DFT results

| formula | space group | case | functional | calculated minimum direct energy gap [eV] |
|---|---|---|---|---|
| LiAlSi2O6 | C2/c | - | PBE0 | 8.40 |
| CaWO4 | I41/a | on the r2SCAN structure | G₀W₀@r²SCAN | 6.56 |